Calculated properties

MgPd₂ (No. 62) by HISS → theoretical band-gap energy 0.0 eV
CdF₆In₂Zn (No. 123), at 3 GPa by HSE06 → theoretical band-gap energy 3.7 eV
Co₃N₂ (No. 139) by HSE06 → theoretical band-gap energy 0.0 eV
CrMo₂N₂Nb (No. 99), +2% biaxial strain in the (001) plane by PBEsol+SOC → theoretical band-gap energy 0.0 eV